{"compound": "zinc germanium dinitride", "space_group": "R3m, No. 160", "method": "PET-MAD-S 1.6 (machine-learned potential)", "G_Hill [GPa]": 88.45, "polycrystalline Young's modulus (Hill) [GPa]": 224.0, "c11 [GPa]": 304.2, "c12 [GPa]": 107.7, "c13 [GPa]": 71.25, "c33 [GPa]": 327.4}
{"compound": "lanthanum yttriate", "space_group": "P-6m2, No. 187", "method": "MACE-MPA-0 (machine-learned potential)", "G_Hill [GPa]": 31.77, "polycrystalline Young's modulus (Hill) [GPa]": 86.07, "c11 [GPa]": 136.5, "c12 [GPa]": 91.99, "c13 [GPa]": 43.20, "c33 [GPa]": 269.2}
{"compound": "Mg2Pt3Pd8", "space_group": "P-1, No. 2", "method": "EAM (force field)", "G_Hill [GPa]": 34.68, "polycrystalline Young's modulus (Hill) [GPa]": 96.51, "Poisson's ratio (Hill)": 0.391, "vL (polycrystal) [km s⁻¹]": 3.977, "polycrystalline transverse sound velocity [km s⁻¹]": 1.680, "Debye temperature from elastic wave velocities [K]": 227.1}
{"compound": "Mg4IrPdGe2", "space_group": "P-6m2, No. 187", "method": "SevenNet-l3i5 (machine-learned potential)", "G_Hill [GPa]": 23.58, "polycrystalline Young's modulus (Hill) [GPa]": 64.89, "c11 [GPa]": 144.4, "c12 [GPa]": 104.1, "c13 [GPa]": 51.72, "c33 [GPa]": 110.5}
{"compound": "Pd4CuIn", "space_group": "C2/m", "method": "PET-MAD-S 1.6 (machine-learned potential)", "G_Hill [GPa]": 41.54, "polycrystalline Young's modulus (Hill) [GPa]": 113.5, "Poisson's ratio (Hill)": 0.366, "vL (polycrystal) [km s⁻¹]": 4.223, "polycrystalline transverse sound velocity [km s⁻¹]": 1.942, "Debye temperature from elastic wave velocities [K]": 263.1}
{"compound": "Mg2Ga2S2Se3", "space_group": "P-3m1, No. 164", "method": "PET-OMat-S+D3(BJ) (machine-learned potential)", "G_Hill [GPa]": 21.61, "polycrystalline Young's modulus (Hill) [GPa]": 54.80, "c11 [GPa]": 96.22, "c12 [GPa]": 34.05, "c13 [GPa]": 15.23, "c33 [GPa]": 53.61}
{"compound": "YTi2Ru3", "space_group": "P4/mmm, No. 123", "method": "MACE-MPA-0 (machine-learned potential)", "G_Hill [GPa]": 67.48, "polycrystalline Young's modulus (Hill) [GPa]": 178.0, "c11 [GPa]": 338.9, "c12 [GPa]": 67.08, "c13 [GPa]": 96.41, "c33 [GPa]": 281.5}
{"compound": "Hg5SeTe4", "space_group": "Cm, No. 8", "method": "Stillinger-Weber (force field)", "G_Hill [GPa]": 15.06, "polycrystalline Young's modulus (Hill) [GPa]": 40.55, "Poisson's ratio (Hill)": 0.346, "vL (polycrystal) [km s⁻¹]": 2.807, "polycrystalline transverse sound velocity [km s⁻¹]": 1.361, "Debye temperature from elastic wave velocities [K]": 142.7}
{"compound": "Ta3Nb2W5", "space_group": "P2/m, No. 10", "method": "GGA-PBEsol", "G_Hill [GPa]": 81.83, "polycrystalline Young's modulus (Hill) [GPa]": 222.0, "Poisson's ratio (Hill)": 0.356, "vL (polycrystal) [km s⁻¹]": 4.695, "polycrystalline transverse sound velocity [km s⁻¹]": 2.219, "Debye temperature from elastic wave velocities [K]": 292.2}
{"compound": "Ce4Cu4O4TeS3", "space_group": "I4mm", "method": "SevenNet-0 (machine-learned potential)", "G_Hill [GPa]": 28.66, "polycrystalline Young's modulus (Hill) [GPa]": 76.36, "largest normal-mode wavenumber at the simulation cell's Brillouin-zone center [cm⁻¹]": 425.9, "E_mix (ref. CeCuOTe and CeCuOS, both P4/nmm) [meV per atom]": 4.102, "Poisson's ratio (Hill)": 0.332, "vL (polycrystal) [km s⁻¹]": 4.099}
{"compound": "Ni2Cu4Al", "space_group": "R3m", "method": "PET-OMat-S (machine-learned potential)", "G_Hill [GPa]": 56.17, "polycrystalline Young's modulus (Hill) [GPa]": 149.5, "c11 [GPa]": 232.5, "c12 [GPa]": 104.4, "c13 [GPa]": 94.28, "c33 [GPa]": 272.8}
{"compound": "YInI6", "space_group": "C2, No. 5", "method": "PET-OMAD-S+D3(BJ) (machine-learned potential)", "G_Hill [GPa]": 9.77, "polycrystalline Young's modulus (Hill) [GPa]": 24.64, "Poisson's ratio (Hill)": 0.261}